Calculated properties

| Formula | Case | Method | Remark | Result |
|---|---|---|---|---|
| otherwise H-passivated Ge(001)-2×1 surface | reaction C3H7* → H* + C3H6(g) (β-hydride elimination; the group's β H atom goes to the Ge atom that bore the alkyl) at the two atoms of one dimer (Ge-C3H7 and Ge-H), 2.56 nm² cell | HSE06-D3(BJ)//r2SCAN+rVV10 with a CCSD(T) cluster correction | not checked against measurements | activation energy 3.62 eV; reverse activation energy from the adsorbed products 2.44 eV |
| GaN(0001) at θ(F) = 0.75 ML with respect to top-layer Ga | ligand transfer F* + SiCl2(CH3)2 → Cl* + SiFCl(CH3)2, which hands Cl to a top Ga atom (originally bonded to 3 N and 3 F), 1.40 nm² cell | ωB97M-V//r2SCAN+rVV10 | r2SCAN+rVV10 missed its lab check on barriers; a higher saddle may lie on the way; other bonds change too; the polar slab has an unscreened field | E_a from the adsorbed state 0.34 eV; TS energy relative to separated reactants -1.03 eV; reverse activation energy from the adsorbed products 1.17 eV; maximum energy climb along the path through desorption, from any state to a later one 1.38 eV |
| (101) surface of α-cristobalite SiO2 with 4.9 Q³ silanols per nm² | reaction O-H* + BCl3 + pyridine → O-BCl2* + pyridine·HCl (first ligand exchange), 1.63 nm² cell | rev-vdW-DF2//r2SCAN+rVV10 | r2SCAN+rVV10 missed its lab check on barriers; a higher saddle may lie on the way; the saddle covers only a later part of the step | energy barrier from the path's initial state 0.13 eV; E_TS relative to the separated reactants -2.42 eV; largest energy rise from any state to any later state along the reaction coordinate, including product desorption 1.47 eV |
| a-Si3N4 surface at coverages of 4.3 nm⁻² for NH2 and 4.3 nm⁻² for NH | etch step (*N)2SiF2 + HCl(g) → (*N)SiClF2 + *NH (HCl breaking the Si-N back bond; once the site has reacted with 1 HF), at the Si that starts bonded to F at 1.59, F at 1.61, N at 1.73 and N at 1.75 Å, whose 1.73 Å bond breaks, 1.16 nm² cell | rev-vdW-DF2//r2SCAN+rVV10 | r2SCAN+rVV10 missed its lab check on barriers; a higher saddle may lie on the way; a proton is already shared or passed in the adsorbed state; its edge-sharing tetrahedra may be unusually reactive; one patch of a glass that a learned potential made; one site of one small amorphous model; the surface is metastable, as it has a lower form | E_a (from the adsorbed state) 1.70 eV |
| H-saturated Si(001)-(2×1) surface | reaction GeH3(g) + H* → GeH4(g) (abstraction by a radical) at a surface Ge atom next to Si, 2.36 nm² cell | HSE06-D3(BJ)//r2SCAN+rVV10 | r2SCAN+rVV10 missed its lab check on barriers; a barrierless path may exist | activation energy E_a measured from the adsorbed state 0.03 eV; E_TS relative to the separated reactants -0.30 eV; reverse activation energy relative to the adsorbed products 0.51 eV; largest energy rise from any state to any later state along the reaction coordinate, including product desorption 0.25 eV |
| hydroxyl-terminated β-Ga2O3(010), 5.8 terminal OH and 5.8 bridging OH per nm² | reaction OH* + H2O2 → OOH* + H2O (surface group's replacement), 1.37 nm² cell | RPBE//r2SCAN+rVV10 | not checked against measurements | E_a from the adsorbed state 0.41 eV; transition state energy with respect to the isolated reactants 0.09 eV; reverse activation energy from the adsorbed products 0.17 eV |
| Si(100)-2×1 slab with the dangling bond of every dimer atom saturated by one H | reaction Si-H* + La(iPrCp)3 → Si-La(iPrCp)2* + iPrCpH (ligand exchange on a hydrogen-ended surface), 1.18 nm² cell | HSE06-D3(BJ)//r2SCAN+rVV10 | not checked against measurements; crowded by its periodic images | activation energy E_a measured from the adsorbed state 1.20 eV; E_TS relative to the separated reactants 0.02 eV; reverse activation energy relative to the adsorbed products 0.17 eV |
| otherwise clean InN(10-10) surface | reaction H2(g) + C2H5* → H* + C2H6(g) (exchange with a surface group; the molecule's H atom bonds to the surface group's C atom, and the rest of the molecule stays on the surface) at a surface In atom, a neighbouring N bears H, 1.61 nm² cell | r2SCAN+rVV10 | not checked against measurements | E_a from the adsorbed state 1.09 eV; transition state energy with respect to the isolated reactants 0.93 eV; reverse activation energy from the adsorbed products 1.16 eV; overall barrier height, largest energy difference between any state and a later, higher one, counting desorption 1.09 eV |
| hydroxylated α-Al2O3(0001) surface bearing 15.3 bridging OH per nm² | reaction O-H* + SnMe(NMe2)3 → O-SnMe(NMe2)2* + HNMe2 (first ligand exchange), 1.37 nm² cell | r2SCAN+rVV10 | this method missed its lab check on barriers | activation energy E_a measured from the adsorbed state 0.70 eV; E_TS relative to the separated reactants -0.45 eV; reverse activation energy relative to the adsorbed products 0.01 eV |
| bare InAs(111)B surface in its (2×2) phase | reaction Si2H6(g) → SiH3* + SiH3* (dissociative adsorption) at two atoms of one trimer (bare As and bare As), 1.92 nm² cell | r2SCAN+rVV10 | this method missed its lab check on barriers | E_a from the adsorbed state 1.89 eV; transition state energy with respect to the isolated reactants 1.49 eV; activation energy of the reverse reaction 2.04 eV; overall activation energy, largest rise from any state to a later one 1.89 eV |
| clean monoclinic ZrO2(001) surface | etch step *OH + *OH → *O + H2O(g) (H2O forming from OH and a neighbouring OH; once the site has reacted with 2 HCl), 1.07 nm² cell | HSE06-D3(BJ)//r2SCAN+rVV10 | not checked against measurements; the initial surface may have a lower form; the surface is metastable, as it has a lower form | activation energy 1.31 eV; overall activation barrier including desorption (largest uphill energy difference from any state to a later one) 1.77 eV |
| amorphous In2O3 network | reaction In-O + H2 → In-H + H-O of one molecule with one In-O bond, at one 2.23 Å bond picked as typical, with the attacked In bonded to 6 O, and the leaving O to 4 In at angles of 101°, 103° and 114° to the bond | rev-vdW-DF2 on r2SCAN+rVV10 geometries | barely checked against measurements; a learned potential made the glass; other bonds change too; probably about 0.2 eV too low, to judge by coupled cluster on molecules; the search is unsure in glasses with a metal; reducing the cations instead may be far more favourable | E_a (from the molecule's lowest state next to the bond) 0.54 eV |
| monoclinic HfO2(-111), hydroxylated with 2.3 nm⁻² terminal OH, 2.3 nm⁻² bridging OH and 2.3 nm⁻² H2O | reaction O-H* + AlMe2(OiPr) → O-AlMe(OiPr)* + CH4 (first ligand exchange), 1.31 nm² cell | rev-vdW-DF2//r2SCAN+rVV10 | r2SCAN+rVV10 missed its lab check on barriers; other bonds change too | E_a from the adsorbed state 0.60 eV |
| amorphous La2Si2O7 network | reaction La-O + CH3OH → La-OCH3 + H-O of one molecule with one La-O bond, at the bond with the lowest transition state found | PBE0-D3(BJ) on r2SCAN+rVV10 geometries | barely checked against measurements; a learned potential made the glass; probably about 0.2 eV too low, to judge by coupled cluster on molecules; the search is unsure in glasses with a metal; the molecule may have easier ways to react | E_a (from the molecule's lowest state next to the bond) 0.46 eV |
| free sheet of graphene | etch step O2(g) → 2 O (each on 2 C) (O2 breaking its O-O bond), 1.30 nm² cell | rev-vdW-DF2//r2SCAN+rVV10 | not checked against measurements; a lower path may exist | E_a from the adsorbed state 3.07 eV; TS energy relative to separated reactants 2.96 eV; activation energy of the reverse reaction 1.32 eV; overall energy barrier (largest energy rise from any state to any later state) 3.07 eV |
| bare AlN(10-10) | reaction N2H4 → NHNH2* + H* (dissociative adsorption), 0.93 nm² cell | r2SCAN+rVV10 | this method missed its lab check on barriers | E_a from the adsorbed state 0.07 eV; transition state energy with respect to the isolated reactants -2.61 eV; activation energy of the reverse reaction 0.70 eV |